Simulation summary

* amorphous Ga-Zn oxide (Ga:Zn = 1:1), O atom (bonded to 1 Ga and 2 Zn at 1.85 to 1.92 Å), defect-free, quenched sample 6: r²SCAN with semicore states (remark: such values missed their lab check; a learned potential made the glass) quadrupole coupling C_Q of ¹⁷O 5.25 MHz
* InGaZnO4 (amorphous, low density, 5.53 g/cm³), O atom (bonded to 1 In and 2 Zn; 2.79 Å from the defect) at interstitial H (charge +1; as a hydroxyl; nearest metals Ga at 2.3 Å, Zn at 2.4 Å, Zn at 2.5 Å, Zn at 2.5 Å and Ga at 2.9 Å): DFT (r2SCAN) (remark: such values missed their lab check; a learned potential made the glass) quadrupole coupling C_Q of ¹⁷O 3.48 MHz, field-gradient asymmetry η 0.27
* amorphous InGaO_x (In/Ga = 1/2), O atom (bonded to 4 Ga; 2.73 Å from the defect) at an O vacancy (charge +2; the missing O was bonded to 1 In and 2 Ga; nearest metals Ga at 1.7 Å, Ga at 2.0 Å, In at 2.5 Å, Ga at 3.0 Å and Ga at 3.0 Å): LAK on r²SCAN geometries (remark: such values missed their lab check; a learned potential made the glass) quadrupole coupling C_Q of ¹⁷O -2.89 MHz
* amorphous InGaO_x (In/Ga = 2/1), O atom (bonded to 3 In at 2.04 to 2.31 Å), non-defective cell, melt-quench realization 3: r²SCAN with semicore states (remark: such values missed their lab check; a learned potential made the glass) quadrupole coupling C_Q of ¹⁷O 5.53 MHz
* amorphous InZnO_x (In/Zn = 1/2), O atom (bonded to 3 In and 1 Zn; 3.92 Å from the defect) at an O vacancy (charge +2; the missing O was bonded to 4 Zn; nearest metals Zn at 2.0 Å, Zn at 2.1 Å, Zn at 2.3 Å, Zn at 2.5 Å and Zn at 3.5 Å): LAK on r²SCAN geometries (remark: such values missed their lab check; a learned potential made the glass; includes a lasting rearrangement of the glass) quadrupole coupling C_Q of ¹⁷O 1.63 MHz
* amorphous phase of In-Ga-Zn-O with 3:2:1 cation stoichiometry, O atom (bonded to 2 In and 1 Ga; 2.89 Å from the defect) at an O vacancy with one H 2.0 Å away (charge -1; as H on metal; the missing O was bonded to 3 In and 1 Ga; the metals nearest to the vacant site are Ga at 1.8 Å, In at 1.8 Å, In at 2.2 Å, In at 2.4 Å and Ga at 3.8 Å): LAK on r²SCAN geometries (remark: such values missed their lab check; a learned potential made the glass; it may ionize in a larger cell; metals trap two of the electrons, and in HSE06 such forms are almost never as stable as charge +1) quadrupole coupling C_Q of ¹⁷O 4.66 MHz
* amorphous In-Ga oxide (In:Ga = 1:5), O atom (bonded to 1 In and 2 Ga; 3.62 Å from the defect) at an O vacancy holding two H (charge 0; as two H on metals; the missing O was bonded to 3 Ga; nearest metals Ga at 1.9 Å, Ga at 1.9 Å, Ga at 2.1 Å, Ga at 3.1 Å and Ga at 3.6 Å): LAK on r²SCAN geometries (remark: such values missed their lab check; a learned potential made the glass) quadrupole coupling C_Q of ¹⁷O 5.85 MHz
* amorphous phase of In-Ga-Zn-O with 2:1:2 cation stoichiometry, O atom (bonded to 3 In and 1 Zn; 3.82 Å from the defect) at interstitial H (charge +1; as a hydroxyl; nearest metals Zn at 2.4 Å, Zn at 2.4 Å, In at 2.5 Å, In at 2.6 Å and Ga at 2.7 Å): HSE06 on r²SCAN geometries (remark: such values missed their lab check; a learned potential made the glass) quadrupole coupling C_Q of ¹⁷O -1.92 MHz
* amorphous InZnO_x (In/Zn = 2/1), O atom (bonded to 3 In and 1 Zn; 2.90 Å from the defect) at an O vacancy holding one H (charge -1; as H on metal; the missing O was bonded to 3 In and 1 Zn; nearest metals In at 1.9 Å, In at 2.1 Å, In at 2.6 Å, Zn at 2.7 Å and In at 2.9 Å): HSE06 on r²SCAN geometries (remark: such values missed their lab check; a learned potential made the glass; it may ionize in a larger cell; metals trap two of the electrons, and in HSE06 such forms are almost never as stable as charge +1; the sign means little, as η is near 1) quadrupole coupling C_Q of ¹⁷O 2.15 MHz
* amorphous GaZnO_x (Ga/Zn = 1/5), O atom (bonded to 1 Ga and 3 Zn; 3.64 Å from the defect) at interstitial H (charge -1; as H on metal; nearest metals Zn at 1.6 Å, Zn at 1.6 Å, Zn at 2.8 Å, Zn at 2.9 Å and Zn at 3.2 Å): HSE06 on r²SCAN geometries (remark: such values missed their lab check; a learned potential made the glass; usually not the lowest form at this charge; includes a lasting rearrangement of the glass) quadrupole coupling C_Q of ¹⁷O 3.52 MHz
* amorphous phase of In-Ga-Zn-O with 2:3:1 cation stoichiometry, O atom (bonded to 2 In and 1 Ga; 3.19 Å from the defect) at interstitial H (charge +1; as a hydroxyl; nearest metals Ga at 2.4 Å, Ga at 2.7 Å, Ga at 2.7 Å, Ga at 3.4 Å and In at 3.5 Å): LAK on r²SCAN geometries (remark: such values missed their lab check; a learned potential made the glass) quadrupole coupling C_Q of ¹⁷O 4.74 MHz
* amorphous InZnO_x (In/Zn = 5/1), O atom (bonded to 3 In and 1 Zn; 3.82 Å from the defect) at two interstitial H from a split H2 (charge 0; as one H on metal and a hydroxyl; the metals nearest to either H are In at 1.8 Å, Zn at 2.3 Å, Zn at 2.4 Å, In at 2.8 Å and In at 2.8 Å): HSE06 on r²SCAN geometries (remark: such values missed their lab check; a learned potential made the glass) quadrupole coupling C_Q of ¹⁷O -2.93 MHz
* amorphous phase of In-Ga-Zn-O with 1:3:6 cation stoichiometry, O atom (bonded to 2 In, 1 Ga and 1 Zn; 3.85 Å from the defect) at interstitial H (charge -1; as H on metal; nearest metals Zn at 1.6 Å, Zn at 1.8 Å, Ga at 2.5 Å, Zn at 3.1 Å and In at 3.2 Å): HSE06 on r²SCAN geometries (remark: such values missed their lab check; a learned potential made the glass; usually not the lowest form at this charge) quadrupole coupling C_Q of ¹⁷O 2.57 MHz
* amorphous In-Zn oxide (In:Zn = 1:5), O atom (bonded to 4 Zn; 3.55 Å from the defect) at interstitial H (charge +1; as a hydroxyl; nearest metals Zn at 2.3 Å, Zn at 2.4 Å, Zn at 2.5 Å, Zn at 2.6 Å and Zn at 3.1 Å): HSE06 on r²SCAN geometries (remark: such values missed their lab check; a learned potential made the glass) quadrupole coupling C_Q of ¹⁷O -1.18 MHz
* amorphous phase of In-Ga-Zn-O with 2:1:3 cation stoichiometry, O atom (bonded to 2 In, 1 Ga and 1 Zn at 1.84 to 2.36 Å), non-defective cell, melt-quench realization 5: r²SCAN with semicore states (remark: such values missed their lab check; a learned potential made the glass) quadrupole coupling C_Q of ¹⁷O 2.33 MHz
* amorphous GaZnO_x (Ga/Zn = 2/1), O atom (bonded to 3 Ga and 1 Zn; to 2 Ga and 1 Zn without the defect; 2.79 Å from the defect) at an O vacancy holding one H (charge -1; as H on metal; the missing O was bonded to 3 Ga; nearest metals Ga at 1.2 Å, Ga at 1.8 Å, Ga at 2.8 Å, Ga at 2.9 Å and Zn at 3.5 Å): DFT (r2SCAN) (remark: such values missed their lab check; a learned potential made the glass; metals trap two of the electrons) quadrupole coupling C_Q of ¹⁷O -1.25 MHz, field-gradient asymmetry η 0.27
* amorphous In2O3, O atom (bonded to 4 In; 3.28 Å from the defect) at an O vacancy (charge +2; the missing O was bonded to 3 In; nearest metals In at 2.3 Å, In at 2.3 Å, In at 2.6 Å, In at 3.0 Å and In at 3.5 Å): HSE06 on r²SCAN geometries (remark: such values missed their lab check; a learned potential made the glass; includes a lasting rearrangement of the glass) quadrupole coupling C_Q of ¹⁷O 2.46 MHz
* amorphous InGaO_x (In/Ga = 3/1), O atom (bonded to 4 In; to 3 In without the defect; 3.57 Å from the defect) at interstitial H (charge -1; as H on metal; nearest metals In at 1.8 Å, In at 2.1 Å, In at 2.3 Å, In at 2.8 Å and In at 3.5 Å): HSE06 on r²SCAN geometries (remark: such values missed their lab check; a learned potential made the glass; usually not the lowest form at this charge) quadrupole coupling C_Q of ¹⁷O 2.67 MHz
* amorphous GaZnO_x (Ga/Zn = 1/2), O atom (bonded to 1 Ga and 2 Zn at 1.81 to 1.93 Å) (the lower in coupling of 2 such), non-defective cell, melt-quench realization 7: LAK on r²SCAN geometries (remark: such values missed their lab check; a learned potential made the glass) quadrupole coupling C_Q of ¹⁷O 3.31 MHz
* amorphous Ga2O3, O atom (bonded to 3 Ga at 1.86 to 1.89 Å), defect-free, quenched sample 5: LAK on r²SCAN geometries (remark: such values missed their lab check; a learned potential made the glass) quadrupole coupling C_Q of ¹⁷O 5.23 MHz
* amorphous phase of In-Ga-Zn-O with 4:1:1 cation stoichiometry, O atom (neighbours Ga at 1.94 Å (which has 3 O), In at 2.05 Å (4 O), In at 2.30 Å (6 O), In at 2.33 Å (6 O); 3.17 Å from the defect) at an O vacancy holding one H (charge -1; as H on metal; the missing O was bonded to 2 In, 1 Ga and 1 Zn; nearest metals In at 1.7 Å, Ga at 1.8 Å, Zn at 2.3 Å, In at 2.5 Å and Zn at 3.8 Å): HSE06 on r²SCAN geometries (remark: such values missed their lab check; a learned potential made the glass; metals trap two of the electrons, and in HSE06 such forms are almost never as stable as charge +1) quadrupole coupling C_Q of ¹⁷O -5.17 MHz, field-gradient asymmetry η 0.41
* amorphous phase of In-Ga-Zn-O with 1:3:2 cation stoichiometry, O atom (bonded to 1 In, 1 Ga and 2 Zn; 3.07 Å from the defect) at an O vacancy holding one H (charge +1; as H on metal; the missing O was bonded to 2 In and 1 Ga; nearest metals In at 1.9 Å, In at 2.1 Å, Ga at 2.8 Å, Zn at 3.3 Å and Ga at 3.4 Å): HSE06 on r²SCAN geometries (remark: such values missed their lab check; a learned potential made the glass; the sign means little, as η is near 1) quadrupole coupling C_Q of ¹⁷O 3.18 MHz
* amorphous Ga-Zn oxide (Ga:Zn = 5:1), O atom (neighbours Ga at 1.92 Å (which has 5 O), Ga at 1.96 Å (5 O), Zn at 1.96 Å (4 O), Zn at 2.18 Å (4 O); 2.53 Å from the defect) at interstitial H (charge -1; as H on metal; nearest metals Zn at 1.7 Å, Ga at 1.7 Å, Zn at 2.8 Å, Ga at 3.1 Å and Ga at 3.1 Å): HSE06 on r²SCAN geometries (remark: such values missed their lab check; a learned potential made the glass; usually not the lowest form at this charge) quadrupole coupling C_Q of ¹⁷O 2.73 MHz, field-gradient asymmetry η 0.32
* amorphous In-Ga-Zn oxide (In:Ga:Zn = 1:1:4), O atom (bonded to 1 In, 2 Ga and 1 Zn; 2.59 Å from the defect) at interstitial H (charge -1; as H on metal; nearest metals Zn at 1.6 Å, Ga at 2.2 Å, Ga at 2.6 Å, Ga at 3.0 Å and Zn at 3.1 Å): LAK on r²SCAN geometries (remark: such values missed their lab check; a learned potential made the glass; usually not the lowest form at this charge; includes a lasting rearrangement of the glass; the sign means little, as η is near 1) quadrupole coupling C_Q of ¹⁷O 2.03 MHz
* amorphous phase of In-Ga-Zn-O with 3:1:1 cation stoichiometry, O atom (bonded to 2 In and 1 Ga; 2.88 Å from the defect) at an O vacancy holding one H (charge +1; as H on metal; the missing O was bonded to 3 In; nearest metals In at 2.0 Å, In at 2.1 Å, In at 2.3 Å, Zn at 2.8 Å and Ga at 3.3 Å): HSE06 on r²SCAN geometries (remark: such values missed their lab check; a learned potential made the glass; includes a lasting rearrangement of the glass) quadrupole coupling C_Q of ¹⁷O 4.20 MHz
* amorphous phase of In-Ga-Zn-O with 5:1:3 cation stoichiometry, O atom (bonded to 2 In and 2 Zn; 2.68 Å from the defect) at an O vacancy holding one H (charge -1; as H on metal; the missing O was bonded to 1 In, 1 Ga and 1 Zn; nearest metals Zn at 1.5 Å, In at 2.1 Å, Ga at 2.5 Å, Zn at 3.3 Å and Zn at 3.4 Å): LAK on r²SCAN geometries (remark: such values missed their lab check; a learned potential made the glass; it may ionize in a larger cell; metals trap two of the electrons, and in HSE06 such forms are almost never as stable as charge +1) quadrupole coupling C_Q of ¹⁷O 2.46 MHz
* amorphous InZnO_x (In/Zn = 1/1), O atom (bonded to 2 In and 2 Zn; 2.83 Å from the defect) at an O vacancy holding one H (charge +1; as H on metal; the missing O was bonded to 1 In and 2 Zn; nearest metals Zn at 1.8 Å, Zn at 1.9 Å, In at 2.4 Å, In at 3.4 Å and Zn at 3.5 Å): LAK on r²SCAN geometries (remark: such values missed their lab check; a learned potential made the glass) quadrupole coupling C_Q of ¹⁷O -2.13 MHz
* amorphous phase of In-Ga-Zn-O with 10:1:1 cation stoichiometry, O atom (bonded to 3 In at 2.07 to 2.13 Å), non-defective cell, melt-quench realization 7: LAK on r²SCAN geometries (remark: such values missed their lab check; a learned potential made the glass) quadrupole coupling C_Q of ¹⁷O 2.90 MHz
* amorphous phase of In-Ga-Zn-O with 1:4:1 cation stoichiometry, O atom (bonded to 2 Ga and 1 Zn at 1.81 to 1.96 Å), non-defective cell, melt-quench realization 5: LAK on r²SCAN geometries (remark: such values missed their lab check; a learned potential made the glass) quadrupole coupling C_Q of ¹⁷O 5.81 MHz